We ran r2SCAN on ScInN₂ (space group P2/m) and found that its volume is 13 A^3/atom. When Pd₂SeS (space group P4₂/m) is calculated with r²SCAN+rVV10, the formation enthalpy is -0.4 eV atom⁻¹. When zinc blende iron mononitride (space group F4̄3m) is calculated with PBEsol, the shear modulus μ is 78 GPa and the modulus of elasticity is 215 GPa. We ran r2SCAN on the (031) surface plane of Ta₂CoB₂ (space group Immm) and found that its work function is 4.6 eV.